Within rev-vdW-DF2, CH2CHCH2 on Al/Ir-terminated IrAl(110) with 5.9 preadsorbed Al(CH3) per nm² (surface cell area 1.02 nm²) is found to have a maximum C–H bond distance in the adsorbate of 1.10 Å and a C-C bond length of the adsorbed species of 1.39 Å.